Computed values

Within DD-r²SCANH with spin-orbit coupling, BaTiS₃ (barium titanium sulfide) (P6₃mc, hexagonal) is found to have a theoretical energy gap of 0.66 eV. Measurements on BaTiS3 (hexagonal, P63cm) find a band gap of 0.3 eV (approximate value).